scandium copper silicide ScCu2Si2 (I4/mmm) / r2SCAN+rVV10 / transport spin polarization (negative if minority spins dominate): 0.0 %
Heusler Ni2CuSn / r2SCAN / theoretical bandgap energy: 0.00 eV
Ca-Pd-Ga compound CaPdGa (Pnma) / r2SCAN / density: 5.96 g cm⁻³ / E_hull (compound itself excluded from the hull): -3 meV per atom / E_coh per atom: 3.78 eV per atom / density of states at the Fermi energy: 0.57 per eV per atom
La2AgN2I2 (I4/mmm) / r2SCAN+rVV10 / V/N: 24.7 A^3/atom
cesium copper phosphide CsCu2P (P4/nmm) / HSE06 / theoretical direct band gap: 0.99 eV
Co3Ge2Si (P-62m) / r2SCAN / density: 7.37 g cm⁻³ / E_hull (compound itself excluded from the hull): 114 meV per atom / E_coh per atom: 4.55 eV per atom / density of states at the Fermi energy: 0.27 per eV per atom
titanium carbide Ti3C2 (Immm) / r2SCAN / density: 4.59 g cm⁻³ / E_coh per atom: 6.71 eV per atom / density of states at the Fermi energy: 0.537 per eV per atom
Rh4SiP (P4/mmm) / r2SCAN / integrated solar absorptance A_sol of an optically flat surface: 34 % / −ε′/ε″ (532 nm): 0.00 / optical reflectance for 532 nm light: 50 % / visible light transmittance of a film 10 nm thick: 31 % / reflectance difference between polarizations at 532 nm: 0 points
MgGeTe2 (R-3m) / HSE06 / theoretical direct band gap: 1.75 eV
Rb3V5O14 (P31m) / r2SCAN+rVV10 (remark: without LO-TO splitting) / maximum zone-center phonon frequency (no LO-TO splitting): 1011 cm^-1
CsGaH4 (F-43m) / HSE06 / theoretical direct band gap: 5.88 eV
orthorhombic MoTe2 / r2SCAN+rVV10 / density: 7.46 g cm⁻³ / E_hull (compound itself excluded from the hull): 15 meV per atom / E_coh per atom: 3.96 eV per atom / density of states at the Fermi energy: 0.22 per eV per atom; vs measured: MoTe2 (P63/mmc): density = 7.7 g/cm³, cohesive energy = 4.05 eV per atom (heats of formation)
YCdPb (I4/mmm) / r2SCAN / magnetic moment per atom: 0.00 μB per atom
RhTe6Br3 (R-3c) / r2SCAN+D4 / E_form: -0.35 eV per atom
SnGeCl4 (Amm2) / DD-r2SCANH with spin-orbit coupling / difference between the lowest direct and fundamental band gaps (E_dir − E_g) in DD-r2SCANH: 0.00 eV
potassium lithium beryllium fluoride KLiBe2F6 (P42/nnm) / r2SCAN+rVV10 / V/N: 19.4 A^3/atom